Formula	Case	Method	Remark	log10 of the reactive uptake coefficient at 300 °C, excluding site blocking by the layer
dissociation of Ir(acac)(CO)2* into Ir(CO)2* and acac* on Ir(111) holding 7.4 O adatoms per nm²	1.61 nm² cell, acac: acetylacetonate	harmonic transition-state theory on RPBE//rev-vdW-DF2	the barrier may be far too high, as the path may not begin at the reactant's lowest pose; DFT didn't follow the whole path; may be too fast, as any rise to the separated fragments isn't counted	-26.2
dissociation of adsorbed HCOOH into HCOO* and H* on Ru(0001) bearing 1.3 2,4-dimethylpentadienyl per nm²	1.59 nm² cell, dmpd: 2,4-dimethylpentadienyl	harmonic transition-state theory on rev-vdW-DF2	this method missed its lab check on clean surfaces' barriers; any barrier to entering the layer is left out	0.0